Calculated properties

## low-density non-crystalline InGaZnO₄ (mass density 4.75 g/cm³), O atom (bonded to 1 In, 1 Ga and 1 Zn; to 2 In, 1 Ga and 1 Zn without the defect; 3.76 Å from the defect) at an O vacancy (charge 0; the missing O was bonded to 3 In and 1 Ga; nearest metals In at 2.0 Å, Ga at 2.0 Å, In at 2.2 Å, In at 2.5 Å and Zn at 3.5 Å)
HSE06 on r²SCAN geometries results
remark: such values missed their lab check; a learned potential made the glass
¹⁷O quadrupole coupling C_Q (eQV_zz/h): 4.70 MHz

## reaction Mo((CH3)3CN)2Cl2* + Al(CH3)3* → Mo((CH3)3CN)2Cl* + Al(CH3)3Cl* on Mo(110)
optB88-vdW//rev-vdW-DF2 results
remark: this method puts whole depositions too far uphill; a pose with a barely broken bond is lower
ΔE_rxn (species adsorbed separately): 0.94 eV

## wurtzite-phase Al₀.₇₅Sc₀.₂₅N in which arsenic occupies 4.17% of the anion positions, zero stress, one Al₃₆Sc₁₂N₄₆As₂ special quasirandom structure (SQS)
HSE06 results
longitudinal wave velocity along the c axis at constant electric displacement: 9.33 km/s

## Ru(10-15) surface reaction C₆H₆* + O* → c-CCHCHCHCHCH* + OH*
r²SCAN+rVV10//rev-vdW-DF2 results
remark: the same calculation in rev-vdW-DF2 missed its lab check
E_TS − E_IS, with the reactants adsorbed separately as the initial state: 1.46 eV

## diamond cubic Si, pair made of a N substitutional and an Au substitutional, charge -1, Cs symmetry, local vibrational mode: the 2nd highest of 2
HSE06 at r²SCAN's lattice results
harmonic vibrational frequency (64-site supercell, single k-point): 648 1/cm

## gas-phase dissociative ionization e⁻ + i-C3F7I → CF3CFI + CF3⁺ + 2 e⁻, parent molecule: heptafluoro-2-iodopropane
PBE0-D3(BJ)//ωB97X-D3(BJ) results
minimum energy thermochemically required for the reaction at 0 K: 12.55 eV

## tetragonal PbTiO₃ [P4mm], Ge replacing Pb
HSE06 results
remark: a further charge may be stable
q_max (stable charge states): 2 e
minimum stable charge state: 0.00 e

## gaseous Ti(NMe2)3⁻, anion of: tris(dimethylamido)titanium
ωB97M-V//ωB97X-D3(BJ) results
remark: a ground state's spin is unsure
ground-state spin multiplicity (2S + 1): 3